Simulation summary

PBEsol+DMFT gives FeZn5 [Cmmm] a maximum PM-phase persistent d-shell moment of 1.471 μ_B, a largest instantaneous d-shell moment m_inst of 2.007 μ_B and a quasiparticle mass renormalisation of 4.796.
DFT-r2SCAN predicts that silicon dioxide [I4_1/amd] (-1% uniaxial deformation along [100]) has an elastic strain energy of 0.773 meV/atom and a longitudinal stress in uniaxial tension (+) or compression (−) of -1.236 GPa.
HSEsol predicts that MgKAsO4 [I-4] has a mean atomic volume of 17.3 Å³ per atom.
PET-MAD-S 1.6 (machine-learned potential) gives Mg2Zn3SSe4 [R3m] (remark: without LO-TO splitting) a highest optical phonon frequency at Γ of 340 cm⁻¹.
r²SCAN+D3(BJ) gives iridium dioxide [R-3m] (remark: doubtful: the average over energy may be far from the value at the Fermi level itself, and can even change the other way) a DOS within ~0.2 eV of EF of 0.846 states/eV per atom.
HISS predicts that Ba3Ga2Ge2 [Immm] has a mean atomic volume of 31.1 Å³ per atom.
DFT-PBEsol predicts that AlPdLu [Pnma] (-3% uniaxial deformation along [001]) has a calculated electronic band gap of 0.00 eV.
SevenNet-0 (machine-learned potential) predicts that MnNi6Ga [P4/mmm] (-2.4% uniaxial strain along [001]) has an elastic strain energy of 1.460 meV/atom and a longitudinal stress in uniaxial tension (+) or compression (−) of -1.669 GPa.